Relaxed structures from a DFT study of Si substituting for Hf at the (-111) twin boundary in monoclinic HfO2

They can include metastable forms and reference structures, such as a clean host or a free molecule. Learned potentials proposed many of the starting structures, and made any amorphous part.

A periodic cell (Hf119O240Si), relaxed in r2SCAN:
360
Lattice="10.2331 -6.5272 0 9.9524 6.5272 0 3.0351 1.2752 31.4417" pbc="T T T"
O 6.098 -0.417 0.122
O 12.826 -0.412 0.121
O 9.324 6.107 0.122
O 7.736 -3.857 0.347
O 10.963 2.669 0.349
O 4.234 2.671 0.35
O 3.992 -1.7 0.567
O 10.72 -1.701 0.56
O 17.45 -1.701 0.563
Hf 4.161 0.458 0.604
Hf 10.892 0.464 0.605
Hf 17.622 0.459 0.606
Hf 5.995 -2.51 0.817
Hf 12.724 -2.507 0.821
Hf 9.223 4.016 0.818
Hf 9.514 -3.201 1.219
Hf 6.012 3.325 1.221
Hf 12.738 3.327 1.22
O 11.434 -4.07 1.311
Hf 0.988 0.414 1.332
Hf 7.713 0.413 1.334
Hf 14.443 0.414 1.335
O 7.932 2.455 1.308
O 14.657 2.455 1.308
O 7.929 -1.746 1.667
O 14.658 -1.745 1.667
O 11.154 4.781 1.668
O 9.235 -5.22 1.916
O 5.731 1.307 1.916
O 12.459 1.308 1.918
O 2.948 0.504 2.231
O 9.677 0.502 2.23
O 16.407 0.504 2.231
O 5.728 -2.078 2.881
O 12.456 -2.075 2.88
O 8.953 4.451 2.88
O 9.676 -2.902 3.262
O 6.173 3.625 3.262
O 12.9 3.626 3.263
O 0.754 0.199 3.504
O 7.482 0.199 3.503
O 14.211 0.199 3.504
Hf 7.661 -1.989 3.791
Hf 14.393 -1.989 3.791
Hf 10.889 4.539 3.793
O 7.509 -4.028 3.927
O 4.002 2.5 3.924
O 10.731 2.5 3.923
Hf 9.456 -4.946 4.066
Hf 5.949 1.581 4.065
Hf 12.678 1.581 4.065
Hf 2.709 0.936 4.237
Hf 9.438 0.937 4.233
Hf 16.167 0.937 4.235
O 4.652 0.05 4.396
O 11.382 0.049 4.398
O 18.112 0.049 4.398
Hf 4.468 -1.982 4.493
Hf 11.198 -1.984 4.49
Hf 7.696 4.544 4.491
O 11.429 -4.175 4.806
O 7.925 2.352 4.803
O 14.654 2.353 4.804
O 9.206 -1.09 4.999
O 15.936 -1.089 4.997
O 12.429 5.439 5.004
O 6.391 -1.869 5.385
O 13.12 -1.873 5.382
O 9.617 4.655 5.386
O 9.255 -4.511 6.062
O 5.748 2.014 6.058
O 12.476 2.02 6.058
O 2.943 1.206 6.43
O 9.673 1.203 6.425
O 16.404 1.205 6.427
O 10.952 -2.216 6.64
O 7.448 4.312 6.64
O 14.175 4.314 6.643
Hf 7.687 2.118 6.949
Hf 14.416 2.118 6.95
Hf 11.19 -4.409 6.957
O 7.499 0.084 7.083
O 14.227 0.084 7.073
O 10.723 6.611 7.082
Hf 2.713 -0.806 7.212
Hf 9.444 -0.81 7.194
Hf 16.175 -0.808 7.199
Hf 6.198 -1.472 7.393
Hf 12.93 -1.473 7.388
Hf 9.425 5.053 7.395
O 8.144 -2.365 7.506
O 14.873 -2.365 7.505
O 11.371 4.161 7.514
Hf 4.452 2.129 7.642
Hf 11.181 2.127 7.641
Hf 17.912 2.128 7.644
O 11.422 -0.066 7.949
O 4.689 -0.066 7.956
O 18.156 -0.065 7.952
O 12.699 -3.485 8.167
O 9.197 3.038 8.16
O 15.924 3.04 8.162
O 9.896 -4.293 8.541
O 6.392 2.235 8.527
O 13.121 2.228 8.53
O 2.513 -0.404 9.218
O 9.258 -0.417 9.203
O 15.98 -0.41 9.194
O 6.441 -1.197 9.588
O 13.166 -1.196 9.583
O 9.669 5.328 9.591
O 4.217 1.898 9.787
O 10.947 1.899 9.788
O 17.668 1.892 9.785
Hf 4.433 -0.296 10.103
Hf 11.177 -0.307 10.096
Hf 17.922 -0.29 10.105
O 10.991 -2.334 10.218
O 7.493 4.199 10.198
O 14.213 4.2 10.192
Hf 12.933 -3.216 10.361
Hf 9.435 3.308 10.359
Hf 16.161 3.307 10.352
Hf 9.693 -3.888 10.549
Hf 6.195 2.67 10.522
Hf 12.917 2.67 10.524
O 11.65 -4.775 10.673
O 8.138 1.74 10.655
O 14.861 1.749 10.663
Hf 7.986 -0.299 10.789
Hf 14.71 -0.293 10.783
Hf 11.184 6.248 10.829
O 8.171 -2.486 11.088
O 14.888 -2.484 11.096
O 11.391 4.059 11.099
O 5.973 0.618 11.317
O 12.696 0.618 11.322
O 19.428 0.622 11.328
O 3.187 -0.185 11.722
O 9.923 -0.196 11.71
O 16.623 -0.208 11.676
O 12.7 -2.773 12.371
O 9.208 3.704 12.363
O 15.922 3.746 12.351
O 9.914 -3.598 12.714
O 6.423 2.938 12.663
O 13.139 2.936 12.671
O 7.732 -0.538 12.915
O 14.443 -0.544 12.921
O 10.939 6.003 12.96
O 17.652 1.784 13.245
Hf 7.925 -2.708 13.256
Hf 14.656 -2.695 13.265
Hf 6.154 0.903 13.346
O 4.25 1.799 13.319
O 10.941 1.798 13.296
Hf 11.164 3.847 13.259
Hf 12.858 0.919 13.356
Hf 19.597 0.933 13.509
Hf 16.387 0.211 13.725
Hf 2.958 0.238 13.784
Hf 9.65 0.246 13.763
O 18.323 -0.643 13.888
Hf 11.477 -2.743 13.985
O 4.952 -0.591 13.995
O 11.641 -0.574 14.031
Hf 7.977 3.79 13.975
Hf 14.721 3.785 13.981
O 11.559 -4.908 14.206
O 14.627 1.566 14.237
O 7.894 1.568 14.266
O 9.528 -1.867 14.515
O 16.249 -1.915 14.497
O 12.795 4.668 14.467
O 6.667 -2.503 14.82
O 9.886 4.088 14.827
O 13.36 -2.497 14.864
O 19.349 1.526 15.538
O 16.539 1.019 15.596
O 9.8 1.059 15.648
O 3.155 1.04 15.691
O 12.557 2.113 15.851
O 5.881 1.993 16.035
O 11.317 -3.131 16.214
O 7.946 3.432 16.178
O 14.675 3.388 16.178
O 7.934 -0.75 16.343
O 11.272 5.713 16.324
Hf 11.452 -5.29 16.427
O 14.749 -0.852 16.354
Hf 14.612 1.248 16.436
Hf 7.872 1.296 16.501
Hf 12.723 4.209 16.614
Hf 16.222 -2.322 16.653
Hf 9.512 -2.095 16.666
Hf 9.42 4.85 16.831
Hf 6.168 -1.762 16.888
Hf 12.93 -1.725 16.857
O 4.271 -0.868 16.989
O 17.673 -0.852 17.027
O 10.963 -0.785 17.06
Hf 17.89 1.192 17.06
Hf 11.151 1.281 17.116
O 7.764 -3.168 17.307
Hf 4.445 1.153 17.269
O 10.835 3.421 17.41
O 14.355 -3.159 17.474
O 13.058 0.349 17.633
O 19.814 0.387 17.693
O 6.347 0.312 18.004
O 15.867 1.313 18.003
O 12.691 -5.206 18.099
O 9.12 1.371 18.065
O 9.799 -2.684 18.635
O 6.325 3.701 18.626
O 13.024 3.702 18.581
O 15.85 4.263 18.844
O 12.619 -1.985 18.981
O 9.108 4.552 18.967
O 11.329 1.454 19.262
O 18.047 1.487 19.25
Hf 7.843 -2.871 19.521
O 4.765 1.291 19.497
Hf 11.098 3.655 19.549
Hf 14.61 -2.886 19.589
O 14.801 -0.853 19.638
O 11.252 5.691 19.646
O 7.888 -0.731 19.668
Hf 12.848 0.055 19.79
Hf 19.558 0.078 19.794
Si 6.406 0.369 19.789
Hf 2.623 0.682 20.033
Hf 9.374 0.736 19.993
Hf 16.073 0.747 19.964
O 7.392 1.648 20.127
O 14.133 1.596 20.125
Hf 11.097 -2.885 20.217
O 20.832 1.623 20.169
Hf 7.615 3.699 20.217
Hf 14.347 3.666 20.181
O 10.85 -0.693 20.525
O 17.589 -0.688 20.517
O 13.81 5.647 20.561
O 9.56 2.738 20.74
O 13.093 -3.781 20.752
O 16.324 2.733 20.776
O 9.141 -2.928 21.101
O 15.91 -2.934 21.132
O 12.356 3.444 21.1
O 6.184 -0.223 21.427
O 13.032 -0.395 21.779
O 19.758 -0.391 21.791
O 9.089 0.455 22.124
O 15.836 0.436 22.153
O 12.308 7.009 22.178
O 14.56 3.858 22.348
O 11.325 -2.657 22.354
O 7.841 3.883 22.368
Hf 14.276 6.07 22.548
Hf 11.091 -0.466 22.673
Hf 17.817 -0.462 22.679
O 4.533 1.579 22.794
O 11.262 1.558 22.795
O 18.011 1.574 22.774
Hf 12.833 -4.053 22.948
Hf 9.331 2.469 22.938
Hf 16.046 2.458 22.916
Hf 9.349 -3.405 23.082
Hf 5.845 3.114 23.105
Hf 12.584 3.115 23.081
O 17.336 4.041 23.181
O 14.131 -2.506 23.27
Hf 7.562 -0.468 23.266
O 10.622 4.013 23.261
Hf 14.33 -0.473 23.364
Hf 10.813 6.055 23.371
O 7.352 1.712 23.639
O 14.083 1.707 23.661
O 20.806 1.723 23.675
O 9.556 -1.383 23.848
O 12.796 5.133 23.839
O 16.311 -1.394 23.887
O 5.666 -0.578 24.113
O 12.378 -0.55 24.253
O 19.103 -0.533 24.265
O 13.022 -4.507 24.932
O 9.522 2.002 24.921
O 16.26 2.002 24.914
O 5.615 2.813 25.28
O 12.341 2.812 25.277
O 19.054 2.826 25.265
O 7.81 -0.255 25.42
O 14.561 -0.248 25.511
O 11.06 6.275 25.511
O 11.296 -2.553 25.841
Hf 7.594 1.93 25.817
Hf 14.319 1.931 25.822
Hf 21.041 1.94 25.828
O 7.805 3.967 25.848
O 14.538 3.971 25.804
Hf 9.34 -1.684 26.023
Hf 12.578 4.831 26.021
Hf 16.082 -1.691 26.05
Hf 5.858 -1.008 26.166
Hf 12.586 -1.012 26.239
Hf 19.318 -1.012 26.244
O 10.612 -0.128 26.407
O 17.345 -0.128 26.429
O 13.861 6.398 26.353
Hf 4.097 1.917 26.479
Hf 10.826 1.916 26.483
Hf 17.551 1.92 26.478
O 17.327 4.121 26.732
O 14.104 -2.422 26.754
O 10.598 4.101 26.752
O 6.078 1.003 27.034
O 12.795 1.015 27.055
O 19.525 1.023 27.054
O 12.372 -4.667 27.436
O 8.861 1.854 27.431
O 15.59 1.882 27.432
O 9.591 -2.354 27.966
O 16.327 -2.367 27.982
O 12.829 4.175 27.96
O 15.599 5.197 28.331
O 12.375 -1.333 28.375
O 19.107 -1.33 28.378
O 4.344 2.119 28.605
O 11.067 2.124 28.612
O 17.792 2.128 28.61
Hf 14.292 -2.223 28.915
Hf 10.79 4.309 28.912
Hf 17.51 4.315 28.897
O 7.765 -0.153 29.004
O 14.497 -0.155 28.997
O 10.99 6.375 29.006
Hf 5.782 0.702 29.179
Hf 12.506 0.707 29.197
Hf 19.232 0.711 29.196
Hf 9.206 1.302 29.409
Hf 15.932 1.3 29.404
Hf 22.664 1.3 29.409
Hf 10.819 -2.268 29.568
Hf 17.557 -2.268 29.577
Hf 14.059 4.263 29.559
O 10.672 -0.193 29.718
O 17.4 -0.191 29.718
O 13.907 6.332 29.713
O 7.25 2.102 29.855
O 13.979 2.103 29.856
O 20.707 2.104 29.856
O 12.856 -3.078 30.169
O 9.353 3.455 30.169
O 16.074 3.473 30.161
O 8.877 -2.066 30.393
O 15.61 -2.066 30.401
O 12.114 4.461 30.392
O 5.291 1.476 31.203
O 12.019 1.478 31.205
O 18.748 1.477 31.206

A periodic cell (Hf119O240Si), relaxed in r2SCAN:
360
Lattice="10.2331 -6.5272 0 9.9524 6.5272 0 3.0351 1.2752 31.4417" pbc="T T T"
O 6.107 -0.478 0.134
O 12.838 -0.478 0.134
O 9.332 6.049 0.133
O 7.754 -3.916 0.357
O 4.251 2.612 0.358
O 10.981 2.612 0.357
O 3.998 -1.761 0.566
O 10.729 -1.761 0.566
O 17.457 -1.761 0.569
Hf 4.171 0.401 0.619
Hf 10.902 0.4 0.617
Hf 17.63 0.4 0.618
Hf 6.005 -2.568 0.828
Hf 12.735 -2.568 0.829
Hf 9.23 3.959 0.829
Hf 9.523 -3.255 1.239
Hf 6.017 3.273 1.244
Hf 12.746 3.274 1.243
O 11.443 -4.126 1.325
Hf 0.994 0.358 1.345
Hf 7.722 0.359 1.344
Hf 14.452 0.358 1.345
O 7.938 2.401 1.325
O 14.665 2.4 1.323
O 7.933 -1.803 1.678
O 14.662 -1.803 1.682
O 11.157 4.724 1.681
O 9.243 -5.275 1.929
O 5.737 1.252 1.93
O 12.467 1.252 1.93
O 2.955 0.443 2.245
O 9.685 0.441 2.242
O 16.414 0.443 2.244
O 5.727 -2.123 2.889
O 12.458 -2.122 2.893
O 8.953 4.405 2.892
O 9.679 -2.952 3.275
O 6.174 3.574 3.28
O 12.902 3.575 3.28
O 0.757 0.148 3.516
O 7.486 0.148 3.515
O 14.215 0.148 3.516
Hf 7.663 -2.039 3.802
Hf 14.391 -2.039 3.81
Hf 10.887 4.489 3.808
O 7.508 -4.079 3.928
O 4.002 2.448 3.928
O 10.733 2.447 3.927
Hf 9.458 -4.996 4.08
Hf 5.949 1.529 4.082
Hf 12.681 1.528 4.079
Hf 9.441 0.886 4.245
Hf 16.168 0.888 4.249
Hf 2.706 0.89 4.251
O 4.652 0.001 4.419
O 11.385 0 4.417
O 18.114 0.001 4.419
Hf 4.468 -2.03 4.505
Hf 11.202 -2.035 4.505
Hf 7.696 4.497 4.504
O 11.426 -4.222 4.816
O 7.925 2.302 4.815
O 14.652 2.302 4.817
O 9.207 -1.14 5.011
O 15.936 -1.137 5.012
O 12.427 5.392 5.016
O 6.391 -1.922 5.392
O 13.12 -1.927 5.404
O 9.617 4.597 5.4
O 9.249 -4.543 6.07
O 5.74 1.98 6.07
O 12.472 1.979 6.071
O 2.932 1.174 6.442
O 9.674 1.158 6.435
O 16.401 1.159 6.44
O 10.952 -2.258 6.657
O 7.448 4.268 6.654
O 14.17 4.271 6.653
Hf 11.182 -4.448 6.979
Hf 7.685 2.076 6.955
Hf 14.41 2.072 6.965
O 7.493 0.044 7.083
O 14.223 0.039 7.09
O 10.713 6.565 7.075
Hf 9.443 -0.853 7.204
Hf 16.173 -0.85 7.212
Hf 2.701 -0.846 7.221
Hf 6.189 -1.509 7.395
Hf 12.925 -1.52 7.418
Hf 9.422 5.01 7.408
O 8.137 -2.402 7.524
O 14.868 -2.405 7.522
O 11.369 4.118 7.534
Hf 4.43 2.096 7.658
Hf 11.183 2.082 7.657
Hf 17.913 2.088 7.656
O 4.67 -0.099 7.952
O 11.422 -0.107 7.972
O 18.153 -0.109 7.967
O 12.687 -3.525 8.208
O 9.196 2.991 8.174
O 15.917 3.002 8.167
O 9.888 -4.347 8.547
O 6.382 2.193 8.532
O 13.116 2.175 8.547
O 15.977 -0.456 9.21
O 2.488 -0.42 9.225
O 9.259 -0.446 9.205
O 6.405 -1.215 9.572
O 13.161 -1.243 9.615
O 9.675 5.283 9.605
O 4.198 1.87 9.8
O 10.954 1.869 9.819
O 17.651 1.852 9.802
Hf 4.419 -0.324 10.09
Hf 11.169 -0.346 10.123
Hf 17.923 -0.323 10.121
O 10.988 -2.369 10.247
O 7.496 4.166 10.221
O 14.186 4.164 10.186
Hf 16.138 3.284 10.344
Hf 12.895 -3.254 10.444
Hf 9.437 3.274 10.368
Hf 6.196 2.628 10.507
Hf 9.657 -3.906 10.577
O 8.132 1.716 10.639
Hf 12.916 2.623 10.552
O 11.634 -4.808 10.718
O 14.85 1.708 10.666
Hf 7.962 -0.322 10.767
Hf 14.712 -0.324 10.794
Hf 11.171 6.214 10.858
O 8.113 -2.484 11.036
O 14.872 -2.531 11.114
O 11.4 4.033 11.15
O 5.963 0.601 11.3
O 19.421 0.571 11.342
O 12.693 0.548 11.362
O 16.626 -0.25 11.697
O 3.182 -0.236 11.71
O 9.9 -0.218 11.72
O 15.875 3.718 12.341
O 9.249 3.631 12.388
O 12.689 -2.811 12.53
O 9.74 -3.628 12.621
O 13.126 2.832 12.693
O 6.47 2.915 12.668
O 7.683 -0.559 12.869
O 14.47 -0.601 12.933
O 10.96 6.072 13.039
Hf 7.907 -2.716 13.222
Hf 14.793 -2.726 13.225
O 4.267 1.775 13.241
Hf 6.156 0.873 13.342
O 17.609 1.766 13.298
Hf 11.187 3.733 13.29
Hf 12.852 0.767 13.403
O 10.989 1.648 13.384
Hf 19.622 1.05 13.497
Hf 2.955 0.249 13.726
Hf 9.604 0.093 13.779
Hf 16.409 0.195 13.752
O 18.38 -0.629 13.926
O 4.918 -0.592 14.005
Hf 14.689 3.737 13.977
Hf 8.021 3.803 13.988
O 11.617 -4.582 14.056
Si 12.036 -2.828 14.131
O 11.73 -0.949 14.091
O 7.909 1.494 14.268
O 14.603 1.513 14.257
O 16.299 -1.901 14.485
O 9.344 -1.849 14.485
O 12.784 4.629 14.456
O 6.616 -2.481 14.818
O 9.918 4.017 14.846
O 13.526 -2.634 14.861
O 3.061 1.038 15.623
O 9.811 0.979 15.643
O 16.529 1.025 15.627
O 19.374 1.649 15.577
O 11.413 -2.995 15.91
O 5.828 2.093 15.886
O 12.549 2.073 15.874
O 7.946 3.424 16.166
O 14.651 3.392 16.186
O 14.717 -0.833 16.297
O 11.24 5.738 16.284
Hf 11.4 -5.278 16.426
O 7.994 -0.788 16.372
Hf 7.853 1.28 16.46
Hf 14.593 1.254 16.453
Hf 16.206 -2.32 16.621
Hf 9.517 -2.157 16.55
Hf 12.715 4.217 16.613
Hf 6.18 -1.732 16.808
Hf 12.909 -1.702 16.846
Hf 9.414 4.828 16.839
O 4.197 -0.855 17.009
O 17.661 -0.861 17.031
O 10.914 -0.835 17.134
Hf 4.397 1.218 17.115
Hf 11.118 1.247 17.119
Hf 17.884 1.186 17.07
O 17.66 3.36 17.309
O 14.344 -3.125 17.422
O 10.855 3.418 17.417
O 6.293 0.333 17.647
O 13.037 0.325 17.646
O 19.797 0.345 17.681
O 12.571 -5.121 18.047
O 15.846 1.345 18.035
O 9.092 1.4 18.054
O 9.877 -2.945 18.517
O 6.328 3.641 18.59
O 13.058 3.651 18.589
O 15.88 4.468 18.927
O 12.631 -2.022 18.953
O 9.125 4.508 18.971
O 18.052 1.408 19.249
O 4.581 1.409 19.263
O 11.322 1.427 19.279
Hf 7.9 -2.951 19.484
Hf 14.605 -2.921 19.548
O 8.095 -0.887 19.561
O 14.806 -0.875 19.594
Hf 11.101 3.61 19.553
O 11.312 5.657 19.59
Hf 6.121 -0.009 19.773
Hf 12.836 0.007 19.789
Hf 19.567 0.008 19.792
Hf 2.619 0.684 19.985
Hf 9.348 0.681 19.975
Hf 16.084 0.683 19.971
Hf 11.104 -2.949 20.168
O 7.384 1.54 20.183
O 14.12 1.55 20.176
O 20.849 1.542 20.215
Hf 7.606 3.583 20.199
Hf 14.343 3.583 20.188
O 10.87 -0.762 20.504
O 17.598 -0.758 20.515
O 14.107 5.761 20.498
O 13.086 -3.816 20.742
O 16.325 2.704 20.728
O 9.578 2.706 20.75
O 9.169 -3.001 21.068
O 15.901 -3 21.108
O 12.401 3.532 21.108
O 6.333 -0.489 21.762
O 13.056 -0.483 21.768
O 19.787 -0.501 21.775
O 9.125 0.375 22.139
O 15.853 0.377 22.145
O 12.355 6.9 22.138
O 11.337 -2.73 22.349
O 7.838 3.797 22.362
O 14.576 3.795 22.352
Hf 11.11 -0.544 22.659
Hf 17.838 -0.544 22.665
O 4.574 1.5 22.742
O 11.303 1.501 22.742
O 18.038 1.5 22.729
Hf 14.34 5.983 22.657
Hf 12.85 -4.132 22.926
Hf 9.349 2.393 22.932
Hf 16.081 2.392 22.921
Hf 9.378 -3.481 23.076
Hf 5.871 3.043 23.098
Hf 12.603 3.043 23.095
O 14.147 -2.59 23.271
O 10.647 3.935 23.28
O 17.381 3.935 23.26
Hf 7.617 -0.549 23.355
Hf 14.345 -0.547 23.36
Hf 10.841 5.977 23.359
O 7.379 1.637 23.662
O 14.108 1.64 23.661
O 20.837 1.639 23.656
O 9.6 -1.464 23.868
O 16.326 -1.464 23.875
O 12.828 5.063 23.87
O 5.671 -0.612 24.244
O 12.396 -0.609 24.247
O 19.126 -0.603 24.251
O 13.057 -4.61 24.914
O 9.553 1.913 24.918
O 16.284 1.916 24.91
O 5.633 2.738 25.275
O 12.363 2.738 25.275
O 19.092 2.738 25.264
O 7.852 -0.33 25.506
O 14.58 -0.328 25.507
O 11.078 6.198 25.508
O 11.332 -2.635 25.843
Hf 7.615 1.853 25.83
Hf 14.344 1.854 25.827
Hf 21.07 1.855 25.824
O 7.827 3.892 25.843
O 14.557 3.892 25.843
Hf 9.374 -1.771 26.044
Hf 16.102 -1.769 26.049
Hf 12.598 4.757 26.047
Hf 12.61 -1.086 26.238
Hf 19.339 -1.086 26.24
Hf 15.835 5.441 26.238
O 10.641 -0.209 26.419
O 17.369 -0.208 26.421
O 13.866 6.319 26.417
Hf 4.116 1.839 26.485
Hf 10.847 1.839 26.487
Hf 17.577 1.84 26.482
O 14.126 -2.499 26.758
O 10.621 4.027 26.758
O 17.35 4.026 26.755
O 6.091 0.944 27.058
O 12.82 0.944 27.058
O 19.548 0.945 27.056
O 12.39 -4.738 27.435
O 8.886 1.79 27.438
O 15.616 1.789 27.434
O 9.618 -2.433 27.982
O 16.347 -2.434 27.985
O 12.843 4.095 27.984
O 12.395 -1.402 28.377
O 8.891 5.126 28.378
O 15.62 5.126 28.375
O 4.357 2.049 28.616
O 11.087 2.049 28.617
O 17.816 2.049 28.614
Hf 14.31 -2.292 28.92
Hf 10.806 4.235 28.92
Hf 17.535 4.235 28.917
O 7.784 -0.224 29.011
O 14.514 -0.224 29.009
O 11.009 6.303 29.01
Hf 5.796 0.638 29.205
Hf 12.524 0.638 29.205
Hf 19.252 0.639 29.204
Hf 9.223 1.23 29.417
Hf 15.952 1.23 29.414
Hf 22.679 1.23 29.415
Hf 10.846 -2.336 29.582
Hf 17.576 -2.336 29.584
Hf 14.072 4.191 29.582
O 10.694 -0.263 29.734
O 17.423 -0.262 29.733
O 13.919 6.264 29.733
O 7.265 2.033 29.869
O 13.993 2.033 29.867
O 20.722 2.033 29.867
O 12.871 -3.148 30.168
O 9.367 3.378 30.166
O 16.095 3.376 30.162
O 8.897 -2.134 30.407
O 15.626 -2.133 30.409
O 12.122 4.394 30.409
O 5.3 1.422 31.218
O 12.029 1.422 31.217
O 18.758 1.421 31.217
